Calculated properties

- β-ZrF4(-111), ligand transfer F* + GaCl3 → Cl* + GaFCl2, which hands Cl to a top Zr atom (originally bonded to 6 F), 1.80 nm² cell: r²SCAN+rVV10 length of the new Cl-Zr bond in the product 2.33 Å